Crystal; Space group; Case; Theory; Remark; Electron effective mass [m_e]
Cd5ZnS2Te4; Cm; -; r2SCAN; -; 0.11
ordered Ba0.5Ca0.5Mg2P2; Cmmm; -; r2SCAN; -; 0.31
Hf2ZrNi4Sb4; I-42m; -; HSE06; doubtful: the k-points may have missed a band edge, or a crossing of bands; 0.88
Al2TiO5 (dialuminium titanium pentaoxide); Pnnm; +1% biaxial strain in the (010) plane; PBEsol; -; 2.07